Crystal	Space group	Functional	Remark	Result
Cu2MoO4	Fd-3m, #227	DFT (r2SCAN)	elastically unstable	11 component of the elastic stiffness tensor in Voigt notation 105 GPa; 12 component of the elastic stiffness tensor in Voigt notation 135 GPa; 44 component of the elastic stiffness tensor in Voigt notation 26.4 GPa
barium zincate (BaZnO2)	Cmcm, #63	DFT (r2SCAN)	-	44 component of the elastic stiffness tensor in Voigt notation 36.1 GPa; 55 component of the elastic stiffness tensor in Voigt notation 44.1 GPa; 66 component of the elastic stiffness tensor in Voigt notation 49.5 GPa
C2H10F10N2Np2	C2/c, #15	r2SCAN+rVV10	-	44 component of the elastic stiffness tensor in Voigt notation 31.0 GPa; 55 component of the elastic stiffness tensor in Voigt notation 17.7 GPa; 66 component of the elastic stiffness tensor in Voigt notation 15.5 GPa; 15 component of the elastic stiffness tensor in Voigt notation 13.7 GPa; 25 component of the elastic stiffness tensor in Voigt notation 11.2 GPa; 35 component of the elastic stiffness tensor in Voigt notation -0.1 GPa
Sr4BiSbO	Cmcm, #63	r2SCAN+rVV10	-	11 component of the elastic stiffness tensor in Voigt notation 94.2 GPa; 12 component of the elastic stiffness tensor in Voigt notation 24.1 GPa; 13 component of the elastic stiffness tensor in Voigt notation 21.7 GPa; 22 component of the elastic stiffness tensor in Voigt notation 73.0 GPa; 23 component of the elastic stiffness tensor in Voigt notation 23.2 GPa; 33 component of the elastic stiffness tensor in Voigt notation 94.0 GPa